DFT results

r2SCAN+U predicts that CaNi3(CO3)4 (R32) has a K0 of 129 GPa.
r2SCAN+U predicts that BiGa2CrO6 (C2/c) has a bismuth 6s occupation number per atom of 1.7, a mean energy of the filled bismuth 6s states measured from the valence band edge of -8.40 eV, a bismuth 6p occupation number per atom of 1.4, a mean energy of the filled bismuth 6p states measured from the valence band edge of -3.99 eV, a gallium 4s occupation number per atom of 0.5 and a mean energy of the filled gallium 4s states measured from the valence band edge of -6.39 eV.
r²SCAN predicts that Mg5Rh6Al (Immm) has an average volume of magnesium atoms by Bader partitioning of 5.1 Å³, an average volume of rhodium atoms by Bader partitioning of 23.6 Å³ and an average volume of aluminum atoms by Bader partitioning of 6.1 Å³.
r2SCAN+U predicts that Ca4MnFe3O10 (P21/c) has an electron m* (∥ a) of 0.42 m_e and an electron m* (∥ b) of 0.51 m_e.